First-principles data

Q: What does DFT (LDA) give for VInO3 (R3c) (remark: doubtful: it includes the strain energy of another functional's geometry)?
A: The ΔEf is -2.11 eV/atom.

Task: estimate the PET-OMAD-S (machine-learned potential) result for Ta3VPt12 (Fmm2).
Answer: ΔEf -0.68 eV/atom

Q: What does MACE-MPA-0 (machine-learned potential) give for Cu2Pt3Ag4 (Imm2)?
A: The ΔEf is 0.02 eV/atom.

Task: estimate the DFT-PBEsol result for FeNi3Ga12 (Amm2).
Answer: ΔEf -0.25 eV/atom

Q: What does SCAN+rVV10 give for YScInN3 (Pmmn) (remark: doubtful: it includes the strain energy of another functional's geometry)?
A: The ΔEf is -1.40 eV/atom.

Q: What does DFT-HSE06 give for Co5NiAl6 (Immm) (remark: doubtful)?
A: The ΔEf is -0.55 eV/atom.

Task: estimate the DFT-r2SCAN result for V4InAlC2 (P-6m2).
Answer: ΔEf -0.53 eV/atom

Q: What does DFT-PBEsol give for Ta3Nb4N7 (Amm2)?
A: The ΔEf is -1.33 eV/atom.

Q: What does r²SCAN+SOC give for Nb3MoAl2C2 (P3m1) (remark: doubtful: it includes the strain energy of another functional's geometry)?
A: The ΔEf is -0.52 eV/atom.

Q: What does SevenNet-l3i5 (machine-learned potential) give for Cd4As7P (P1)?
A: The ΔEf is -0.08 eV/atom.

Q: What does DFT-HSE06 give for CoCrAs2 (Pmn21) (remark: doubtful: it includes the strain energy of another functional's geometry)?
A: The ΔEf is -0.23 eV/atom.

Q: What does SCAN give for Ca4MgTe5 (Immm) (remark: doubtful: it includes the strain energy of another functional's geometry)?
A: The ΔEf is -1.64 eV/atom.

Q: What does SG4 give for Cs3Na5Te8 (Cm)?
A: The ΔEf is -0.65 eV/atom.

Task: estimate the DFT-r2SCAN result for MgCd2ZnTe4 (P-42m).
Answer: ΔEf -0.68 eV/atom

Task: estimate the rVV10 result for AlB2N3 (P63/mcm).
Answer: ΔEf -1.09 eV/atom

Q: What does MS0 give for wurtz-stannite Ag2HgGeS4 (remark: doubtful: it includes the strain energy of another functional's geometry)?
A: The ΔEf is -0.22 eV/atom.

Q: What does DFT-r2SCAN give for LiHg2InS4 (Pmn21)?
A: The ΔEf is -0.69 eV/atom.

Q: What does PBEsol+D3 give for NaO (Cmce) (remark: doubtful: it includes the strain energy of another functional's geometry)?
A: The ΔEf is -1.23 eV/atom.
As measured, Na2O2 (P-62m) has a formation enthalpy of -510.9 kJ/mol (298 K).

Q: What does MACE-MPA-0 (machine-learned potential) give for Sr2NiRu3Ge4 (C222)?
A: The ΔEf is -0.51 eV/atom.

Task: estimate the r²SCAN+D3(BJ) result for a sheet of Hf3SnSe6Te2 (Cm) (1 layer).
Answer: ΔEf -1.04 eV/atom

Task: estimate the DFT-HSE06 result for Cu4Al4S4Te3Se (Pm).
Answer: ΔEf -0.69 eV/atom

Task: estimate the DFT-r2SCAN result for Pd2Au4In5Sn3 (P1) (remark: doubtful: it includes the strain energy of another functional's geometry).
Answer: ΔEf -0.28 eV/atom

Task: estimate the DFT-PBEsol result for BaSr3In4P4 (I4mm).
Answer: ΔEf -0.70 eV/atom

Task: estimate the SevenNet-0 (machine-learned potential) result for TaCo3 (I4/mmm).
Answer: ΔEf -0.22 eV/atom

Task: estimate the PET-OMAD-S (machine-learned potential) result for Pt2AsN3 (P21).
Answer: ΔEf 0.33 eV/atom

Q: What does SevenNet-l3i5 (machine-learned potential) give for Cr2Pd2AgAu3 (Fmmm)?
A: The ΔEf is 0.03 eV/atom.

Task: estimate the r²SCAN+rVV10 result for LaNiGe2 (Pnma).
Answer: ΔEf -0.79 eV/atom

Q: What does DFT-r2SCAN give for ScZrTi2P2 (I4mm)?
A: The ΔEf is -1.27 eV/atom.

Q: What does DFT-HSE06 give for SiO2 (P6322)?
A: The ΔEf is -2.98 eV/atom.
Experiment gives SiO2 (low-temperature quartz, P3121) a formation enthalpy of -911.5 kJ/mol, or -3.149 eV/atom (298 K).

Task: estimate the DFT-r2SCAN result for Ti3Mo5 (Im-3m).
Answer: ΔEf -0.06 eV/atom

Q: What does r²SCAN-L give for Ba2SrCaSeS3 (Pm) (remark: doubtful: it includes the strain energy of another functional's geometry)?
A: The ΔEf is -2.31 eV/atom.

Task: estimate the HSE06+D3(BJ) result for Sb4As2TeS3 (Cm) (remark: doubtful: it includes the strain energy of another functional's geometry).
Answer: ΔEf -0.19 eV/atom